Calculated properties

PBEsol predicts that rhombohedral BaPbTe$_2$ in R-3m, #166 has a long-wavelength refractive index (mean over directions) of 3.225. PBEsol gives rhombohedral PbZn$_4$Se$_2$Te$_3$ in R3m, #160 (on the lattice of CdZn4Se2Te3) a calculated band gap of 0.9 eV.